zinc pyroarsenate (C2/m, no. 12), (110) surface plane by r2SCAN+rVV10 => ionisation energy 7.9 eV
BaLaCuS₃ (Pnma, no. 62) by r²SCAN => ε_∞ (r2SCAN) 6.64